DFT results

cubic BaO3Ti | PBEsol | theoretical bandgap: 1.8 eV; vs experiment: band gap = 3.41 eV (thermal gap from high-temperature equilibrium conductivity (above 600 C), conductivity minimum vs PO2)